DFT results

[DFT-HSE06] cubic KBaHgBi (space group F4̄3m, #216): calculated band gap = 1.09 eV
[r2SCAN+rVV10] monoclinic RbK₂LuBr₆ (space group P2₁, #4): theoretical density = 3.90 g/cm³, E_coh per atom = 3.66 eV per atom
[r2SCAN+rVV10] monoclinic PbTaO₄ (space group Cc, #9): theoretical density = 9.60 g/cm³, energy relative to competing phases = 69 meV/atom, E_coh per atom = 6.10 eV per atom
[HSEsol] NaAuTe (space group P63/mmc): E_f = -0.58 eV per atom
[DD-r2SCANH with spin-orbit coupling] CsLaSe2 (space group R-3m): energy by which the lowest direct gap exceeds the band gap with the DD-r2SCANH functional = 0.32 eV
[DFT-HSE06] double perovskite Sr₂ScTaO₆ (space group P2₁/c, #14): calculated smallest direct gap = 5.17 eV, theoretical density = 6.33 g/cm³, energy relative to competing phases = -67 meV/atom
[DFT-HSE06] hexagonal NiMn₂Se₃ (space group P6₃/mcm, #193): calculated smallest direct gap = 1.73 eV
[r2SCAN+rVV10] Tl4BrCl3 (space group Im-3m): total magnetic moment per atom = 0.00 μ_B/atom
[DFT-PBE] tetragonal Mn₃NiC (space group P4̄m2, #115): maximum local moment m_max = 2.16 μB, volume magnetization μ0M = 0.00 T, absolute spin polarisation at the Fermi level = 0.0 %, energy of the lowest non-ferromagnetic order relative to the ferromagnetic state = -65 meV per magnetic atom
[DFT-PBE] tetragonal MoNi₄Pd₄ (space group I4/mmm, #139): total magnetic moment per atom = 0.08 μ_B/atom
[DFT-r2SCAN] monoclinic ScCrF₅ (space group C2/c, #15): calculated band gap = 2.30 eV
[DFT-PBE] rhombohedral Cs₆RbS₃ (space group R3̄, #148): mean atomic volume = 49.8 Å^3/atom